formula & space group & system & method & remark & result \\
\hline
SnZnLi$_3$ & No. 160 & - & DFT (PBE) & - & cell volume per atom 17 Å^3/atom \\
TiYSi & No. 129 & Al$_\text{Si}$, 25% Al & WC & - & density of states N(E) averaged over approximately E$_F$ ± 0.4 eV 1.165 states/eV per atom \\
ordered Mg$_{0.5}$Zn$_{0.5}$O & No. 123 & (110) face, 17.0 Å film & DFT (PBEsol) & - & electron affinity 3.2 eV \\
Be$_2$HgCdS$_4$ & No. 156 & (11$\bar{2}$0) face, 9.3 Å film & HSE06@PBE & - & ionisation energy 6.2 eV \\
AlGa$_2$InO$_6$ & No. 146 & Ga$_\text{In}^{0}$, 40-atom cell, from the pure elements & DFT (PBEsol) & - & formation energy -0.8 eV \\
Al$_2$NaKTe$_4$ & No. 97 & - & DFT (PBEsol) & - & cell volume per atom 30 Å^3/atom \\
SrBa$_2$Si$_6$ & No. 12 & - & MACE-MPA-0 (machine-learned potential) & - & cell volume per atom 25 Å^3/atom \\
AlIn$_2$N$_3$ & No. 44 & V$_\text{N}^{0}$ (next to 1 Al), 30-atom cell, from the pure elements & PET-OMAD-S (machine-learned potential) & - & formation energy 1.6 eV \\
B20 NiSi & No. 198 & (001) face, 6.8 Å film & SevenNet-l3i5 (machine-learned potential) & - & specific surface energy 0.8 J/m² \\
zincblende CdS & - & (110) face, 6.2 Å film & WC & doubtful: it includes the strain energy of another functional's geometry & specific surface energy 0.5 J/m² \\
AgCaP & No. 189 & - & DFT-LDA & - & highest zone-center phonon frequency of the computed cell 285.3 cm^-1 \\
NiCoSi$_4$ & No. 123 & (101) face, 12.3 Å film & DFT (PBE) & doubtful: the k-mesh, or the interpolation on it, may be too coarse & density of states N(E) averaged over approximately E$_F$ ± 0.2 eV 0.264 states/eV per atom \\
GeSb$_2$Se$_2$Te$_2$ & No. 160 & sheet, 1 layer & LDA+SOC & doubtful: it includes the strain energy of another functional's geometry & E$_{form}$ -0.1 eV/atom \\
MnPSe$_3$ & No. 12 & sheet, 1 layer & rVV10 & not the ground state & cleavage energy E$_{cl}$ 0.3 J/m² \\
ZrSe$_2$ & - & sheet & HSE06 hybrid DFT & - & ionisation energy 6.0 eV \\
hexagonal InN & - & (11$\bar{2}$0) face, 5.4 Å film & DFT (PBE) & - & specific surface energy 1.3 J/m² \\